Computed values

| formula | space group | method | remark | energy relative to the composition-weighted average of Ba3MgO and Ba3PbO in their Pm-3m forms [meV per atom] |
|---|---|---|---|---|
| Ba6MgPbO2 | Fm-3m | r2SCAN | doubtful | 28.09 |